Computed values

formula & system & theory & remark & result \\
\hline
hydroxylated monoclinic HfO2(001), with 7.6 bridging OH per nm² & O atom (bonded to H and C; accepting an H bond from O, donating an H bond to O) of intact adsorbed hexafluoroacetylacetone (enol), coverage 0.95 per nm² & HSE06 ΔSCF on r²SCAN+rVV10 geometries & not checked against measurements; at best metastable, as a reacted form is lower & core-electron binding-energy shift of O 1s relative to O bonded to H and C in Hhfac vapour -1.80 eV \\
amorphous ternary oxide containing indium and gallium in a mole ratio of 3 to 1 & O atom (neighbours Ga at 1.97 Å (which has 6 O), In at 2.10 Å (5 O), In at 2.19 Å (6 O), In at 2.29 Å (6 O)), pristine, quenched model 7 & HSE06 ΔSCF on r²SCAN geometries & not checked against measurements; a learned potential made the glass & O 1s XPS binding energy shift vs. the mean over O atoms in the defect-free film 0.23 eV \\
amorphous 5:1:3 indium-gallium-zinc oxide & O atom (of a hydroxyl; neighbours In at 2.19 Å (which has 6 O), In at 2.32 Å (5 O), In at 2.41 Å (6 O); H at 0.985 Å; 0.98 Å from the defect) at two interstitial H from a split H2 (charge 0; as one H on metal and a hydroxyl; the metals nearest to either H are Zn at 1.7 Å, Zn at 2.0 Å, In at 2.5 Å, In at 2.6 Å and In at 2.6 Å) & HSE06 ΔSCF on r²SCAN geometries & a learned potential made the glass & O 1s XPS binding energy shift vs. the mean over O atoms in the defect-free film 1.41 eV \\
amorphous ternary oxide containing indium and zinc in a mole ratio of 5 to 1 & O atom (neighbours In at 2.06 Å (which has 5 O), In at 2.10 Å (5 O), In at 2.15 Å (6 O)), pristine, quenched model 3 & r²SCAN ΔSCF & not checked against measurements; a learned potential made the glass & O 1s XPS binding energy shift vs. the mean over O atoms in the defect-free film -0.10 eV \\